Calculated properties

gas-phase reaction [BeMe2]2 → 2 BeMe2 | a collision-limit estimate on ωB97M-V//PBE0-D3(BJ) (remark: not checked against measurements) | log10 of an upper bound on the high-pressure rate constant in s⁻¹ (200 °C) 10.6 | log10 of an upper bound on the high-pressure rate constant in s⁻¹ (300 °C) 11.8 | log10 of an upper bound on the high-pressure rate constant in s⁻¹ (400 °C) 12.7
the gas-phase reaction BF2Cl → BF2 + Cl | a collision-limit estimate on ωB97M-V//PBE0-D3(BJ) (remark: not checked against measurements) | log10 of an upper bound on the high-pressure rate constant in s⁻¹ (200 °C) -40.1 | log10 of an upper bound on the high-pressure rate constant in s⁻¹ (300 °C) -30.2 | log10 of an upper bound on the high-pressure rate constant in s⁻¹ (400 °C) -23.2
the gas-phase reaction Mo(O)Et4 → Mo(O)Et3 + Et | a collision-limit estimate on r²SCAN-D4//PBE0-D3(BJ) (remark: not checked against measurements) | log10 of an upper bound on the high-pressure rate constant in s⁻¹ (200 °C) 7.4 | log10 of an upper bound on the high-pressure rate constant in s⁻¹ (300 °C) 9.8 | log10 of an upper bound on the high-pressure rate constant in s⁻¹ (400 °C) 11.4
gas-phase reaction GeCl2(OiPr)2 → GeCl(OiPr)2 + Cl | a collision-limit estimate on CCSD(T)//PBE0-D3(BJ) (remark: not checked against measurements) | log10 of an upper bound on the high-pressure rate constant in s⁻¹ (200 °C) -26.0 | log10 of an upper bound on the high-pressure rate constant in s⁻¹ (300 °C) -18.4 | log10 of an upper bound on the high-pressure rate constant in s⁻¹ (400 °C) -13.1
gas-phase reaction AuCl → Au + Cl | a collision-limit estimate on ωB97M(2)//PBE0-D3(BJ) (remark: not checked against measurements) | log10 of an upper bound on the high-pressure rate constant in s⁻¹ (200 °C) -16.9 | log10 of an upper bound on the high-pressure rate constant in s⁻¹ (300 °C) -11.3 | log10 of an upper bound on the high-pressure rate constant in s⁻¹ (400 °C) -7.5
gas-phase reaction SnEtCl3 → SnEtCl2 + Cl | a collision-limit estimate on PBE0-D3(BJ) (remark: not checked against measurements) | log10 of an upper bound on the high-pressure rate constant in s⁻¹ (200 °C) -22.7 | log10 of an upper bound on the high-pressure rate constant in s⁻¹ (300 °C) -15.7 | log10 of an upper bound on the high-pressure rate constant in s⁻¹ (400 °C) -10.9
gas-phase reaction [SnBr2]2 → 2 SnBr2 | a collision-limit estimate on ωB97M(2)//PBE0-D3(BJ) (remark: not checked against measurements) | log10 of an upper bound on the high-pressure rate constant in s⁻¹ (200 °C) 7.0 | log10 of an upper bound on the high-pressure rate constant in s⁻¹ (300 °C) 9.1 | log10 of an upper bound on the high-pressure rate constant in s⁻¹ (400 °C) 10.6
gas-phase reaction Hf(OSiMe3)4 → Hf(OSiMe3)3 + OSiMe3 | a collision-limit estimate on ωB97M-V//PBE0-D3(BJ) (remark: not checked against measurements) | log10 of an upper bound on the high-pressure rate constant in s⁻¹ (200 °C) -43.3 | log10 of an upper bound on the high-pressure rate constant in s⁻¹ (300 °C) -32.0 | log10 of an upper bound on the high-pressure rate constant in s⁻¹ (400 °C) -24.1
gas-phase reaction AlCl2(NEt2) → AlCl(NEt2) + Cl | a collision-limit estimate on CCSD(T)//PBE0-D3(BJ) (remark: not checked against measurements) | log10 of an upper bound on the high-pressure rate constant in s⁻¹ (200 °C) -37.1 | log10 of an upper bound on the high-pressure rate constant in s⁻¹ (300 °C) -27.6 | log10 of an upper bound on the high-pressure rate constant in s⁻¹ (400 °C) -20.9
gas-phase reaction TaCl5(py) → TaCl5 + pyridine, py: pyridine | a collision-limit estimate on PBE0-D3(BJ) (remark: not checked against measurements) | log10 of an upper bound on the high-pressure rate constant in s⁻¹ (200 °C) 5.9 | log10 of an upper bound on the high-pressure rate constant in s⁻¹ (300 °C) 8.1 | log10 of an upper bound on the high-pressure rate constant in s⁻¹ (400 °C) 9.7
gas-phase reaction MoCl5(AsH3) → MoCl5 + AsH3 | a collision-limit estimate on r²SCAN-D4//PBE0-D3(BJ) (remark: not checked against measurements; at the collision or kT/h limit) | log10 of an upper bound on the high-pressure rate constant in s⁻¹ (300 °C) 13.1 | log10 of an upper bound on the high-pressure rate constant in s⁻¹ (400 °C) 13.1
gas-phase reaction In(dmp)3 → In(dmp)2 + dmp, dmp: 3-dimethylaminopropyl | a collision-limit estimate on PBE0-D3(BJ) (remark: not checked against measurements) | log10 of an upper bound on the high-pressure rate constant in s⁻¹ (200 °C) -6.1 | log10 of an upper bound on the high-pressure rate constant in s⁻¹ (300 °C) -1.2 | log10 of an upper bound on the high-pressure rate constant in s⁻¹ (400 °C) 2.3
gas-phase reaction ZnH(NMe2) → ZnH + NMe2 | a collision-limit estimate on ωB97M(2)//PBE0-D3(BJ) (remark: not checked against measurements) | log10 of an upper bound on the high-pressure rate constant in s⁻¹ (200 °C) -15.1 | log10 of an upper bound on the high-pressure rate constant in s⁻¹ (300 °C) -9.3 | log10 of an upper bound on the high-pressure rate constant in s⁻¹ (400 °C) -5.3
gas-phase reaction Sn(nPr)Cl3 → SnCl3 + nPr | a collision-limit estimate on ωB97M-V//PBE0-D3(BJ) (remark: not checked against measurements) | log10 of an upper bound on the high-pressure rate constant in s⁻¹ (200 °C) -10.9 | log10 of an upper bound on the high-pressure rate constant in s⁻¹ (300 °C) -5.5 | log10 of an upper bound on the high-pressure rate constant in s⁻¹ (400 °C) -1.7
gas-phase reaction [WOF4]2 → 2 WOF4 | a collision-limit estimate on ωB97M-V//PBE0-D3(BJ) (remark: not checked against measurements) | log10 of an upper bound on the high-pressure rate constant in s⁻¹ (200 °C) 11.5 | log10 of an upper bound on the high-pressure rate constant in s⁻¹ (300 °C) 12.7
gas-phase reaction MgMeCl → MgCl + Me | a collision-limit estimate on ωB97M(2)//PBE0-D3(BJ) (remark: not checked against measurements) | log10 of an upper bound on the high-pressure rate constant in s⁻¹ (200 °C) -11.5 | log10 of an upper bound on the high-pressure rate constant in s⁻¹ (300 °C) -6.5 | log10 of an upper bound on the high-pressure rate constant in s⁻¹ (400 °C) -2.9
gas-phase reaction Ru(MeCp)2 → Ru(MeCp) + MeCp | a collision-limit estimate on r²SCAN-D4//PBE0-D3(BJ) (remark: not checked against measurements) | log10 of an upper bound on the high-pressure rate constant in s⁻¹ (200 °C) -40.1 | log10 of an upper bound on the high-pressure rate constant in s⁻¹ (300 °C) -29.3 | log10 of an upper bound on the high-pressure rate constant in s⁻¹ (400 °C) -21.7
the gas-phase reaction Cd(NMe2) → Cd + NMe2 | a collision-limit estimate on ωB97M-V//PBE0-D3(BJ) (remark: not checked against measurements; at the collision or kT/h limit) | log10 of an upper bound on the high-pressure rate constant in s⁻¹ (200 °C) 13.0 | log10 of an upper bound on the high-pressure rate constant in s⁻¹ (300 °C) 13.1
the gas-phase reaction SH2 → SH + H | a collision-limit estimate on CCSD(T)//PBE0-D3(BJ) (remark: not checked against measurements) | log10 of an upper bound on the high-pressure rate constant in s⁻¹ (200 °C) -25.6 | log10 of an upper bound on the high-pressure rate constant in s⁻¹ (300 °C) -18.3 | log10 of an upper bound on the high-pressure rate constant in s⁻¹ (400 °C) -13.1
the gas-phase reaction Cr(CO)5(py) → Cr(CO)5 + pyridine, py: pyridine | a collision-limit estimate on r²SCAN-D4//PBE0-D3(BJ) (remark: not checked against measurements) | log10 of an upper bound on the high-pressure rate constant in s⁻¹ (200 °C) 3.1 | log10 of an upper bound on the high-pressure rate constant in s⁻¹ (300 °C) 5.9 | log10 of an upper bound on the high-pressure rate constant in s⁻¹ (400 °C) 7.9
gas-phase reaction InMe2(NSi2H6) → InMe2 + NSi2H6, NSi2H6: disilylamido | a collision-limit estimate on PBE0-D3(BJ) (remark: not checked against measurements) | log10 of an upper bound on the high-pressure rate constant in s⁻¹ (200 °C) -18.3 | log10 of an upper bound on the high-pressure rate constant in s⁻¹ (300 °C) -11.6 | log10 of an upper bound on the high-pressure rate constant in s⁻¹ (400 °C) -6.9
gas-phase reaction FeCpMe(CO)2 → FeCp(CO)2 + Me | a collision-limit estimate on PBE0-D3(BJ) (remark: not checked against measurements) | log10 of an upper bound on the high-pressure rate constant in s⁻¹ (200 °C) 0.4 | log10 of an upper bound on the high-pressure rate constant in s⁻¹ (300 °C) 3.6 | log10 of an upper bound on the high-pressure rate constant in s⁻¹ (400 °C) 5.9
gas-phase reaction [GaH2(OMe)]2 → 2 GaH2(OMe) | a collision-limit estimate on CCSD(T)//PBE0-D3(BJ) (remark: not checked against measurements) | log10 of an upper bound on the high-pressure rate constant in s⁻¹ (200 °C) -2.1 | log10 of an upper bound on the high-pressure rate constant in s⁻¹ (300 °C) 1.7 | log10 of an upper bound on the high-pressure rate constant in s⁻¹ (400 °C) 4.3
the gas-phase reaction [YCl3]2 → 2 YCl3 | a collision-limit estimate on r²SCAN-D4//PBE0-D3(BJ) (remark: not checked against measurements) | log10 of an upper bound on the high-pressure rate constant in s⁻¹ (200 °C) -4.4 | log10 of an upper bound on the high-pressure rate constant in s⁻¹ (300 °C) -0.4 | log10 of an upper bound on the high-pressure rate constant in s⁻¹ (400 °C) 2.4
gas-phase reaction Zn(iBu)Cl → ZnCl + iBu | a collision-limit estimate on r²SCAN-D4//PBE0-D3(BJ) (remark: not checked against measurements) | log10 of an upper bound on the high-pressure rate constant in s⁻¹ (200 °C) -11.7 | log10 of an upper bound on the high-pressure rate constant in s⁻¹ (300 °C) -6.3 | log10 of an upper bound on the high-pressure rate constant in s⁻¹ (400 °C) -2.5
gas-phase reaction Pb(OMe)4 → Pb(OMe)3 + OMe | a collision-limit estimate on r²SCAN-D4//PBE0-D3(BJ) (remark: not checked against measurements) | log10 of an upper bound on the high-pressure rate constant in s⁻¹ (200 °C) 4.9 | log10 of an upper bound on the high-pressure rate constant in s⁻¹ (300 °C) 7.4 | log10 of an upper bound on the high-pressure rate constant in s⁻¹ (400 °C) 9.1
gas-phase reaction [HfCl4]2 → 2 HfCl4 | a collision-limit estimate on ωB97M-V//PBE0-D3(BJ) (remark: not checked against measurements; at the collision or kT/h limit) | log10 of an upper bound on the high-pressure rate constant in s⁻¹ (200 °C) 13.0
gas-phase reaction RuCpEt(CO)2 → RuCpEt(CO) + CO | a collision-limit estimate on PBE0-D3(BJ) (remark: not checked against measurements) | log10 of an upper bound on the high-pressure rate constant in s⁻¹ (200 °C) 0.2 | log10 of an upper bound on the high-pressure rate constant in s⁻¹ (300 °C) 3.3 | log10 of an upper bound on the high-pressure rate constant in s⁻¹ (400 °C) 5.4
gas-phase reaction HfF4(OH2) → HfF4 + H2O | a collision-limit estimate on CCSD(T)//PBE0-D3(BJ) (remark: not checked against measurements) | log10 of an upper bound on the high-pressure rate constant in s⁻¹ (200 °C) 8.2 | log10 of an upper bound on the high-pressure rate constant in s⁻¹ (300 °C) 9.5 | log10 of an upper bound on the high-pressure rate constant in s⁻¹ (400 °C) 10.4
gas-phase reaction Si(OMe)3(O2CH) → Si(OMe)3 + O2CH | a collision-limit estimate on ωB97M(2)//PBE0-D3(BJ) (remark: not checked against measurements) | log10 of an upper bound on the high-pressure rate constant in s⁻¹ (200 °C) -39.8 | log10 of an upper bound on the high-pressure rate constant in s⁻¹ (300 °C) -29.5 | log10 of an upper bound on the high-pressure rate constant in s⁻¹ (400 °C) -22.3
gas-phase reaction Sb(iPr)Cl2 → SbCl2 + iPr | a collision-limit estimate on r²SCAN-D4//PBE0-D3(BJ) (remark: not checked against measurements) | log10 of an upper bound on the high-pressure rate constant in s⁻¹ (200 °C) -2.3 | log10 of an upper bound on the high-pressure rate constant in s⁻¹ (300 °C) 1.5 | log10 of an upper bound on the high-pressure rate constant in s⁻¹ (400 °C) 4.2
gas-phase reaction AsMe2(NMe2) → AsMe2 + NMe2 | a collision-limit estimate on r²SCAN-D4//PBE0-D3(BJ) (remark: not checked against measurements) | log10 of an upper bound on the high-pressure rate constant in s⁻¹ (200 °C) -4.0 | log10 of an upper bound on the high-pressure rate constant in s⁻¹ (300 °C) 0.1 | log10 of an upper bound on the high-pressure rate constant in s⁻¹ (400 °C) 2.9